| Crystal | Space group | Case | experimental value | Method | Remark | Result |
|---|---|---|---|---|---|---|
| Zr2PdN | R3m | - | - | DFT-PBEsol | - | near-Fermi-level density of states (DOS, window half-width ≈ 0.2 eV) 0.650 states/eV per atom; mean carrier speed at the Fermi energy 2.978 10⁵ m/s; shear modulus (VRH average) 62.29 GPa; modulus of elasticity (Hill average) 167.2 GPa; C11 255.6 GPa; C12 138.0 GPa |
| Ba3SrAg4Se6 | Cm | - | - | DFT-HSE06 | - | a-axis length 16.27 angstrom; b lattice parameter 4.396 angstrom; unit cell dimension c 12.96 angstrom; density ρ 5.949 g/cc; ⟨d_NN⟩ 2.870 angstrom; conventional unit cell angle β 122.2 ° |
| triclinic Al2Au2Se3S | P1 | - | - | mBEEF | doubtful: it includes the strain energy of another functional's geometry | formation energy from the elements -0.60 eV atom⁻¹ |
| trigonal Hf2ZrSSe5 | P3m1 | - | - | HSE06+D3(BJ) | - | formation energy from the elements -1.59 eV atom⁻¹ |
| orthorhombic Mn6V3Nb2Ta | Cmmm | - | - | DFT-r2SCAN | - | formation energy from the elements -0.05 eV atom⁻¹ |
| orthorhombic Pb2CdS3 | Immm | - | - | LAK | - | calculated bandgap energy 1.24 eV |
| Na2SnZrSe3S | Pm | - | - | AM05 | - | V/N 23.9 Å³ per atom |
| tetragonal FeNb5 | P4/mmm | - | - | MACE-MPA-0 (machine-learned potential) | without LO-TO splitting | maximum zone-center phonon frequency (no LO-TO splitting) 235 1/cm |
| tetragonal AsSeO | I4/mmm | - | - | DFT-r2SCAN | - | near-Fermi-level density of states (DOS, window half-width ≈ 0.2 eV) 0.086 states/eV per atom |
| cubic MnSi | Pm-3m | - | MnSi (B20, P213): Debye temperature = 534 K (polycrystal, calorimetric, zero field, 2-18 K fit including magnetic spin-wave term, relaxation calorimetry) | DFT-PBEsol | - | C44 140.5 GPa; Poisson's ratio ν_H in the Hill approximation 0.290; isotropic aggregate V_P 7.933 km s⁻¹; polycrystalline shear wave velocity 4.313 km s⁻¹; elastic-constant Debye temperature T_D 652.3 K |
| tetragonal FeTa5 | P4/mmm | - | - | DFT-HSE06 | - | V/N 17.1 Å³ per atom |
| monoclinic ThCdK2Te2S2 | P2/m | - | - | rev-vdW-DF2 | - | calculated bandgap energy 1.01 eV |
| orthorhombic TaTi5 | Cmmm | - | - | PET-OMat-S (machine-learned potential) | - | V/N 17.4 Å³ per atom |
| tetragonal PdTi2Si2 | P4/mbm | - | - | DFT-HSE06 | - | calculated bandgap energy 0.00 eV |
| hexagonal BeO | P63/m | 4.5 GPa | - | DFT-r2SCAN | - | change in cell volume -2.397 % |
| orthorhombic Cu4K4SeS3 | Imm2 | (010) plane strained biaxially by +1.2% | - | PET-OMAD-S+D3(BJ) (machine-learned potential) | - | E_strained − E_unstrained 2.947 meV per atom; half-trace of the in-plane stress tensor (compression negative) 1.886 GPa |
| rock-salt ZnTe | Fm-3m | - | ZnTe (F-43m): formation enthalpy = -117.6 kJ/mol | DFT-HSE06 | doubtful: it includes the strain energy of another functional's geometry | formation energy from the elements -0.26 eV atom⁻¹ |
| SrCu2O3 | Pmmn | -0.5% uniaxial strain along [001] | - | DFT-r2SCAN | - | V/N 13.1 Å³ per atom |
| TiNbMo2O6 | R3 | - | - | DFT (LDA) | - | magnetization M 0.09 Bohr magnetons per atom |
| trigonal CdBaO2 | P3121 | - | - | optPBE-vdW | - | formation energy from the elements -2.00 eV atom⁻¹ |
| orthorhombic Sn5Ge4Si | Imm2 | +0.75% shear deformation between [001] and [100] | - | DFT-r2SCAN | - | lowest optical phonon frequency at Γ (imaginary shown as negative) 38.96 1/cm |
| NaAlBiH | P63mc | - | - | r2SCAN+D3(BJ) | - | V/N 22.9 Å³ per atom |
| rhombohedral Sn3Mg2S3Se2 | R-3m | - | - | DFT-r2SCAN | doubtful: the gap is so narrow that the bands may be inverted | electron effective mass m* 0.32 m₀ |
| rhombohedral Al3InAs2Sb2 | R3m | - | - | DFT-HSE06 | - | lowest optical phonon frequency at Γ (imaginary shown as negative) 41.72 1/cm |
| monoclinic In4ScLuS8 | C2/m | - | - | PET-MAD-S 1.6 (machine-learned potential) | - | V/N 24.1 Å³ per atom |
| tetragonal Zn2AuZr3 | P4/mmm | - | - | DFT-PBEsol | - | lowest optical phonon frequency at Γ (imaginary shown as negative) 64.86 1/cm |
| rhombohedral GeSc2STe3 | R3m | (0001) plane strained biaxially by -0.5% | - | rVV10 | - | near-Fermi-level density of states (DOS, window half-width ≈ 0.2 eV) 0.270 states/eV per atom; E_strained − E_unstrained 0.406 meV per atom; half-trace of the in-plane stress tensor (compression negative) -0.488 GPa |
| tetragonal CaLi2SiSe4 | I-4 | - | - | r2SCAN50 | - | V/N 25.7 Å³ per atom |
| tetragonal Ti2ScSi2 | P4/mbm | - | - | DFT-HSE06 | - | near-Fermi-level density of states (DOS, window half-width ≈ 0.2 eV) 0.757 states/eV per atom |
| monoclinic SnSi3 | Cm | (001) plane strained biaxially by +1.5% | - | DFT-PBEsol | - | lowest optical phonon frequency at Γ (imaginary shown as negative) 56.24 1/cm |
| trigonal SrBa2As2 | P-3m1 | - | - | DFT-PBEsol | without LO-TO splitting | maximum zone-center phonon frequency (no LO-TO splitting) 144 1/cm |
| tetragonal Mo5Lu | P4/mmm | under uniaxial strain of +0.5% in the [100] direction | - | WC | - | calculated bandgap energy 0.00 eV |